Calculated properties

When Sr4NbSb3O14 (Cm) ((001) plane strained biaxially by +1%) is calculated with SevenNet-l3i5 (machine-learned potential), the volume per atom is 14.8 Å³/atom.

When Cd3STe2 (P3m1) is calculated with PET-OMAD-S (machine-learned potential), the volume per atom is 30.9 Å³/atom.

When ZrCoNiZn (F222) ((110) plane strained biaxially by -1.5%) is calculated with GGA-PBEsol (remark: doubtful: it relaxed to a cell whose proportions differ from the given one's by over 8%), the volume per atom is 13.4 Å³/atom.

We ran MACE-MPA-0 (machine-learned potential) on SbAlAs2 (P3m1) and found that its volume per atom is 31.7 Å³/atom.